First-principles data

Ge dangling bond back-bonded to three Ge atoms, plus added OH, near the GeO$_2$/Ge(001) interface, 0.8 Å deep in Ge, measured from interface 1; HISS (remark: one site in one model; shallow levels aren't counted; a lower structure may be missing); stable charge state throughout the Ge band gap: 0.00 e